DFT results

Crystal & Symmetry & System & Theory & Remark & Result \\
\hline
Sn3Se3S & P21/m & - & HISS & doubtful: the gap is so narrow that the bands may be crossed or inverted & calculated bandgap 0.14 eV \\
ordered MoS₁.₇₅Te₀.₂₅ & P3m1 & In on the Mo site (In_Mo) (site 4 of 4), 1 in 12 & rVV10 & doubtful & total magnetization of the cell 0.080 Bohr magnetons; highest spin magnetic moment among all atomic sites 0.016 Bohr magnetons \\
Rb₂Se₅ & C2/m & - & r²SCAN & - & calculated maximum gap around the Fermi energy 1.147 eV; calculated gap between the highest occupied and lowest unoccupied levels 1.147 eV \\
LaMn3Ge2 & P63/mmc & (10-10) surface, 7.0 Å film & GGA-PBEsol & doubtful & surface energy σ 1.47 J/m² \\
PaO₂ & Fm-3m & (311) slab, 8.1 Å film & r²SCAN & - & surface energy σ 1.92 J/m² \\
Sc₂Ta₃C₄ & C2/m & neutral vacant Sc site (Va_Sc), 27-atom cell, from the pure elements & r²SCAN & - & defect formation energy 5.06 eV \\
SrCaGe & P4/nmm & Y on the Ca site (Y_Ca), 1 in 8 & mTASK & doubtful & total magnetization of the cell 1 Bohr magnetons \\
Zn₂InPN₄ & Pmn2₁ & - & GGA-PBEsol & - & me* 0.25 mₑ \\
Ga4S3Te3 & Cm & - & mBEEF & - & density of states N(E) averaged over approximately EF ± 0.2 eV 0.178 states/eV per atom \\
NiB₄ & R-3m & (11-20) slab, 10.1 Å film & HSE & - & calculated bandgap 0.00 eV \\
Hf₂ZnC & R-3m & (11-20) slab, 4.9 Å film & r²SCAN & - & electron work function 3.57 eV \\
ScAu8Ag2 & C2/m & - & r2SCAN+D3(BJ) & - & formation energy from the elements -0.30 eV atom⁻¹ \\
AgInTe₂ & Pna2₁ & Zn on the In site (Zn_In), 1 in 8 & r2SCAN+rVV10 & doubtful: it includes the strain energy of another functional's geometry & substitution energy 0.49 eV \\
NaMg2AlSe2S2 & Fmm2 & - & DD-RSH-CAM & - & calculated bandgap 4.62 eV \\
Fe₃Ni & R-3m & (0001) slab, 4.8 Å film & HSE & - & total magnetic moment per atom 2.53 μ_B/atom \\
CsAgAu₂Se₂ & C2/m & neutral vacant Au site (Va_Au), 36-atom cell, from the pure elements & GGA-PBEsol & - & defect formation energy 1.02 eV \\
Mn₂Fe₄PdNi₅ & P2/m & neutral vacant Fe site (Va_Fe) (next to 2 Fe, 2 Mn and 8 Ni), 24-atom cell, from the pure elements & r²SCAN & doubtful: it relaxed to a cell whose proportions differ from the given one's by over 8% & defect formation energy 1.36 eV \\
Ba₅Bi₃ & P6₃/mcm & Cs on the Ba site (Cs_Ba) (14-fold site), 1 in 20 & HSE & - & density of states N(E) averaged over approximately EF ± 0.4 eV 0.303 states/eV per atom \\
Hf3Si & I4/mmm & (100) surface, 4.1 Å film & GGA-PBEsol & - & electron work function 3.84 eV \\
ZnBi2F12 & - & O substituting for F (site 2 of 6) in a sheet, 2.78% O & GGA-PBEsol & - & ionization energy 9.75 eV \\
CaGeO₃ perovskite & Pnma & (001) slab, 7.9 Å film & SCAN+rVV10 & - & ionization energy 6.43 eV \\
ScSi₂NbO₈ & I-4 & neutral F at an interstitial site (Fᵢ), 48-atom cell & r2SCAN50 & doubtful & calculated maximum gap around the Fermi energy 6.081 eV \\
Ir6CoNi & C2/m & - & PBEsol+DMFT & - & max. long-lived d moment (PM state) 0.498 Bohr magnetons; largest instantaneous d-shell moment m_inst 1.558 Bohr magnetons \\
ordered In₀.₇₅Ga₀.₂₅P₀.₇₅Sb₀.₂₅ & Amm2 & (010) slab, 8.4 Å film & HSE & - & calculated direct band gap 0.886 eV \\